DFT results

crystal; symmetry; theory; remark; result
Mo2N; I41/amd; r2SCAN + SOC; "not checked against measurements; the lattice has imaginary phonons at 295 K in one or more functionals"; "Fermi surface area (both spin channels included) 37.1 Å⁻²; average carrier speed at the Fermi level 4.53 ×10⁵ m/s; density of states at the Fermi level 0.672 states/(eV atom)"
dissociation of SiHCl₂⁻ into SiCl₂ and H⁻ in the gas phase; -; ωB97M-V//ωB97X-D3(BJ); not checked against measurements; D(0 K) 3.51 eV